1. MgCl2(10-14), reaction Mg* + 2 Cl* + 2 H2(g) → Mg vacancy + MgH2(g) + 2 HCl(g) at a top Mg atom (originally bonded to 5 Cl), 1.56 nm² cell: HSE06-D3(BJ)//r2SCAN+rVV10 (remark: r2SCAN+rVV10 missed its lab check on which materials etch) overall reaction energy per atom removed 7.16 eV
2. cubic nickel monoaluminide (NiAl) [Pm-3m, cubic], C at a vacancy trap on the Ni sublattice, C next to 1 Ni and 4 Al: RPBE on rescaled r2SCAN geometries (remark: not checked against measurements) binding energy of interstitial C to the vacancy (positive if they attract, without zero-point energy) 0.39 eV, binding energy of interstitial C to the vacancy (positive if they attract, with zero-point energy from r2SCAN) 0.41 eV
3. gas-phase dissociative ionization e⁻ + MoEtCl3 → MoCl3⁺ + C2H5 + 2 e⁻: B2GP-PLYP-D3(BJ)//ωB97X-D3(BJ) (remark: not checked against measurements) thermochemical threshold energy at 0 K 11.15 eV
4. single O vacancy near where Al2O3 meets the As-terminated (001) face of In0.5Ga0.5As, 5.2 Å into the amorphous Al2O3 from interface 1, the upper As-terminated (001) face of In0.5Ga0.5As against Al2O3, at a site bonded to 3 Al: hybrid DFT (HSE06) (remark: one site in one model; this method missed its lab check) isotropic Al-27 hyperfine coupling of the atom with the most spin (charge state +1) 380.4 MHz
5. one CH4 molecule on free-standing monolayer h-BN with a triangular nine-atom hole (six B and three N) whose 9 rim atoms each carry one H, at the transition state for passing through: r2SCAN+rVV10 harmonic wavenumber of the guest with the sheet held still (highest mode) 3150 cm-1, harmonic wavenumber of the guest with the sheet held still (2nd highest mode) 3137 cm-1, harmonic wavenumber of the guest with the sheet held still (3rd highest mode) 3137 cm-1, harmonic wavenumber of the guest with the sheet held still (4th highest mode) 3030 cm-1, harmonic wavenumber of the guest with the sheet held still (5th highest mode) 1571 cm-1, harmonic wavenumber of the guest with the sheet held still (6th highest mode) 1534 cm-1
6. bare copper(111), tetraisopropoxohafnium adsorbed on a full inhibitor layer of aniline (bound by aniline → C6H6N* + ½ H2; 5.4 per nm²), 1.48 nm² cell: transition-state theory on optB88-vdW//r2SCAN+rVV10 (remark: not checked against measurements; with estimated vibrations) log10 of the rate constant of molecular desorption in s⁻¹ (150 °C) 8.1, log10 of the rate constant of molecular desorption in s⁻¹ (250 °C) 10.3, log10 of the rate constant of molecular desorption in s⁻¹ (350 °C) 11.9
7. cubic scandium trialuminide (Al3Sc) [Pm-3m, cubic], iron diffusion by exchange with a vacancy, on Al's site, paired with a vacancy of Al: PBEsol on r2SCAN geometries (remark: the same calculation in r2SCAN missed its lab check) activation energy of diffusion at a fixed vacancy concentration 1.66 eV
8. rhombohedral SrNi12B6 (strontium nickel boride) [R-3m, rhombohedral], r2SCAN structure: r2SCAN+SOC + Boltzmann transport with a constant relaxation time (remark: the same calculation in r2SCAN missed its lab check on Hall coefficients for a constant mean free path) ordinary weak-field Hall coefficient at 295 K (negative if electron-like) (field along a) -1.18 ×10⁻¹⁰ m³/C, ordinary weak-field Hall coefficient at 295 K (negative if electron-like) (field along c) -0.260 ×10⁻¹⁰ m³/C, ordinary weak-field Hall coefficient at 295 K (negative if electron-like) (averaged over directions) -0.875 ×10⁻¹⁰ m³/C
9. amorphous In2O3, O atom (bonded to 4 In; 3.90 Å from the defect) at an O vacancy holding two H (charge 0; as two H on metals; the missing O was bonded to 4 In; nearest metals In at 1.8 Å, In at 2.4 Å, In at 2.5 Å, In at 3.1 Å and In at 3.7 Å): DFT (r2SCAN) (remark: such values missed their lab check; a learned potential made the glass) quadrupole coupling C_Q of ¹⁷O -2.57 MHz, field-gradient asymmetry η 0.86
10. bare Ag(100) following chlorine adsorption, 6.0 × 10¹⁴ cm⁻² Cl added, 1.33 nm² cell: r2SCAN+rVV10 (remark: this method missed its lab check on level shifts) work function 5.98 eV, change in work function from the unmodified surface 1.71 eV
11. SiO2-covered 4H-SiC(11-20), added F atom (bonded to 1 Si at 1.60 Å; 0.4 Å into the amorphous SiO2 from the interface) at a Si dangling bond (backed by three C) with added F (charge 0; 0.2 Å into the 4H-SiC from the interface) in a stack: HSE06 ΔSCF (remark: atoms' shifts narrowly missed their lab check; one small model of the interface) core-level F 1s binding energy (from the valence band maximum of 4H-SiC, calibrated to one measured line) 684.25 eV
12. amorphous In-Zn oxide (In:Zn = 1:3), O atom (neighbours Zn at 1.94 Å (which has 3 O), Zn at 2.07 Å (4 O), In at 2.12 Å (5 O), In at 2.22 Å (6 O); 2.93 Å from the defect) at an O vacancy (charge +1; the missing O was bonded to 1 In and 3 Zn; nearest metals Zn at 1.8 Å, Zn at 2.0 Å, Zn at 2.4 Å, In at 2.6 Å and Zn at 3.1 Å): HSE06 on r2SCAN geometries (remark: not checked against measurements; a learned potential made the glass; it may ionize in a larger cell; this form is never the stable one in HSE06) isotropic ¹⁷O hyperfine coupling -47.0 MHz, principal ¹⁷O hyperfine value (smallest in size) -40.8 MHz, principal ¹⁷O hyperfine value (middle in size) -40.8 MHz, principal ¹⁷O hyperfine value (largest in size) -59.4 MHz